Simulation summary

Calculations on Si3C2Ge (Imm2) (-1.6% uniaxial strain along [100]) with GGA-PBEsol yield a cell volume per atom of 13.0 Å³ per atom.